First-principles data

formula & symmetry & theory & remark & formation energy from the elements [eV/atom] \\
\hline
Fe$_4$CoNi & Pm, #6 & DFT (LDA) & doubtful: it includes the strain energy of another functional's geometry & 0.06 \\